PET-OMat-S (machine-learned potential) gives AlGa2BN4 in P3m1 a volume of 10.1 Å3/atom.
In the lab, unstrained Co0.25Ni0.75 (alloy, Fm-3m) shows a saturation moment per atom of 0.89 μB. PBEsol predicts that L12-ordered CoNi3 ((001) in-plane biaxial strain of +2.4%) has a total magnetic moment per atom of 0.91 Bohr magnetons per atom.